DFT results

| Crystal | Symmetry | System | Functional | Remark | Result |
|---|---|---|---|---|---|
| GeSc$_2$Se$_2$Te$_2$ | I$\bar{4}$m2 | biaxially strained by +1.5% in the (001) plane | PBE0 | doubtful: the step to a band edge, which was taken from another method's bands, may not hold here | theoretical band gap 1.49 eV |
| VSnSe$_4$ | - | 2D sheet | GGA-PBEsol | doubtful | magnetic moment 0.11 μB/atom |
| TiNbC$_2$ | P4/mmm | - | SevenNet-0 (machine-learned potential) | - | isotropic shear modulus μ (Hill approximation) 134.4 GPa; aggregate Young's modulus Y (VRH) 347.4 GPa; C11 455.2 GPa; C12 251.9 GPa; C13 133.9 GPa; C33 567.4 GPa |
| 1T'-TaTe2 | C2/m | -1.5% biaxial strain in the (001) plane, other dimensions held | DFT-LDA | - | density of states within about 0.2 eV of the Fermi energy 0.367 states/eV per atom |